Calculated properties

r2SCAN meta-GGA gives CsCaSbCl₆ (space group #149) (biaxial ε_∥ = +0.5%, (0001) plane) a 50th-percentile optical transition energy of 7.906 eV, an elastic strain energy of 0.102 meV per atom and a mean in-plane stress (negative in compression) of 0.127 GPa.
PET-OMAD-S (machine-learned potential) gives Al2Ga2BP5 (space group R3m) (R3m order with 0% unlike pairs) an E_f of -0.32 eV per atom.
r2SCAN+D4 gives C8H12S4 (space group P-1) (at 1.5 GPa) (remark: doubtful) an electron band mass of 2.06 mₑ.
HSE06 hybrid DFT gives Rb₂CdGeSe₄ (space group #82) (in the unit cell of K₂CdGeSe₄) a calculated minimum direct band gap of 2.659 eV and a 50th-percentile optical transition energy of 6.491 eV.
r2SCAN meta-GGA gives Zr2Co2Li (space group Immm) (-3% uniaxial strain along [010], other dimensions held) a mean nearest-neighbor separation of 2.407 angstrom, a minimum first-shell distance around Zr of 2.539 angstrom and a first-shell Zr bond distance (max.) of 3.072 angstrom.
OFR2 predicts that Cd₆S₂SeTe₃ (space group #156) has a calculated minimum direct band gap of 0.185 eV.
DFT (PBEsol) gives ordered Cs₀.₇₅Rb₀.₂₅Br (space group #229) (in the unit cell of Cs₃RbCl₄) an ε(0) of 6.4.
HSE03 gives CrMn₂I₆ (space group #12) (biaxial ε_∥ = +1%, (001) plane) a largest local spin magnetic moment μ_spin of 4.545 μB.
DD-r2SCANH gives AlAu₃O₆ (space group #12) (+1% axial strain in the [010] direction) a calculated minimum direct band gap of 2.627 eV.
r2SCAN meta-GGA gives MgPd₃Cu₂ (space group #164) (biaxial ε_∥ = +1.5%, (101̄0) plane) a density of states within about 0.2 eV of the Fermi energy of 0.206 states/eV per atom, an elastic strain energy of 4.245 meV per atom and a mean in-plane stress (negative in compression) of 3.244 GPa.
DFT (PBEsol) predicts that Hf₂Ga₃ (space group #63) (+0.75% axial strain in the [010] direction) has a first-shell Hf bond distance (max.) of 3.105 angstrom and a strain averaged over the two transverse directions of -0.233 %.
MACE-MPA-0 (machine-learned potential) gives Ti₃Pt₃Si₂Ge (space group #174) a cell volume per atom of 15.2 Å³ per atom.